DFT results

| compound | case | theory | remark | peak absorption cross section at the oxygen K edge (1st peak out of 2) [Mb] | O K-edge absorption cross section at the 2nd of 2 peaks [Mb] |
|---|---|---|---|---|---|
| amorphous InGaZnO4 (cooled at 3 K/ps) | O atom (of a hydroxyl; neighbours Zn at 2.05 Å (which has 5 O), Zn at 2.08 Å (5 O), In at 2.34 Å (5 O); H at 0.973 Å; 0.97 Å from the defect) at interstitial H (charge +1; as a hydroxyl; nearest metals Zn at 2.5 Å, Zn at 2.6 Å, In at 2.7 Å, Zn at 2.9 Å and Zn at 3.0 Å), 1 eV broadening, energy scale calibrated to ZnO's measured peak | LAK with a full core hole on r2SCAN geometries | not checked against measurements; a learned potential made the glass | 1.50 | 0.50 |